DFT results

With hybrid DFT (HSE06), we obtain for LiMn2O2(PO4)2 (P1) a calculated smallest valence-to-conduction band separation at the same k-point of 2.68 eV.
Calculations on LiTaRuSi (F-43m) with r2SCAN with spin–orbit coupling yield a valence-band spin-splitting energy of 16 meV, a valence-band spin-splitting strength α_v of 0.32 eV Å, a conduction-band spin splitting of 0.00 meV and a CB spin-splitting coefficient α of 0.18 eV Å.
Calculations on Tl3OAt (P63/mmc) with r2SCAN+rVV10 yield an average Bader volume of Tl of 29.0 Å3, an average Bader volume of O of 13.5 Å3 and an average Bader volume of At of 45.4 Å3.
Calculations on SrGa2Te4 (Cccm) with r2SCAN+rVV10 yield a 44 component of the elastic stiffness tensor in Voigt notation of 10.9 GPa, a 55 component of the elastic stiffness tensor in Voigt notation of 17.0 GPa and a 66 component of the elastic stiffness tensor in Voigt notation of 21.5 GPa.
Calculations on CsTlTcF6 (P42nm) with DFT (r2SCAN) yield a formation energy of -2.55 eV atom⁻¹.
Calculations on C14H28N2O4 (P-1) with r2SCAN+rVV10 yield an E_hull of 91 meV/atom, a cohesive energy of the solid of 4.38 eV atom⁻¹ and a crystallographic density D_x of 1.26 g/cm^3.
With DFT (r2SCAN), we obtain for MgZn2MnS4 (I-42m) a mean combined spin moment of each Mn atom and the polarization it induces of 5 Bohr magnetons.
Calculations on Fr2Sr2BiSb (P4mm) with r2SCAN+rVV10 yield an average Bader volume of Fr of 51.8 Å3, an average Bader volume of Sr of 23.7 Å3, an average Bader volume of Bi of 70.9 Å3 and an average Bader volume of Sb of 68.9 Å3.
Calculations on C10H9NO4 (P-1) with r2SCAN+rVV10 yield a Bader partial charge averaged over C sites of 0.18 e, a Bader partial charge averaged over H sites of 0.15 e, a Bader partial charge averaged over O sites of -0.87 e and a Bader partial charge averaged over N sites of 0.35 e.
With r2SCAN+U, we obtain for Cu4ZnW5O20 (P1) a first-neighbor distance r(W–O) of 1.77 Å, a first-neighbor distance r(Cu–O) of 1.94 Å and a first-neighbor distance r(Zn–O) of 2.01 Å.
With DFT (r2SCAN), we obtain for Ba2PtAgZn (P21/m) a formation energy of -0.49 eV atom⁻¹.
Calculations on Sr2HfO4 (Pbam) with DFT (r2SCAN) yield an incompressibility of 122 GPa.
Calculations on Sc3MgFe8 (R3m) with DFT (r2SCAN) yield a n(Sc 3d) per atom summed over filled states of 2.0, an occupied Sc 3d band centre relative to E_F of -1.60 eV, a n(Fe 3d) per atom summed over filled states of 6.8 and an occupied Fe 3d band centre relative to E_F of -2.19 eV.
Calculations on Sc5Co4Ni (P4/mmm) with DFT (r2SCAN) yield a plasma frequency ω_p of 4.41 eV, a √⟨v_F²⟩ of 5.58 ×10⁵ m/s, an electrical resistivity times electron MFP of 15.3 ×10⁻¹⁶ Ω m², a ħω_p,min of 4.32 eV, a maximum plasma frequency of 4.45 eV and a ρλ along the most favorable axis of 14.5 ×10⁻¹⁶ Ω m².
With r2SCAN+U, we obtain for CuMg6ZnO8 (P4/mmm) a Bader partial charge averaged over Cu sites of 1.18 e, a Bader partial charge averaged over Mg sites of 1.75 e, a Bader partial charge averaged over Zn sites of 1.31 e and a Bader partial charge averaged over O sites of -1.62 e.
With DFT (r2SCAN), we obtain for Sr3Au3Ga8 (C2/m) an ε_2 at 0.5 eV excluding the intraband (Drude) term of 94, an ε_2 at 0.75 eV excluding the intraband (Drude) term of 69, an ε_2 at 1 eV excluding the intraband (Drude) term of 49, an ε_2 at 1.25 eV excluding the intraband (Drude) term of 41, an ε_2 at 1.5 eV excluding the intraband (Drude) term of 33 and an ε_2 at 2 eV excluding the intraband (Drude) term of 21.